Computed values

| Crystal | Method | Remark | Energy barrier for migration of the pair formed by Al on a Rh site and a Rh vacancy [eV] |
|---|---|---|---|
| Al lattice diffusion in face-centred cubic Rh | r²SCAN | this method missed its lab check | 1.70 |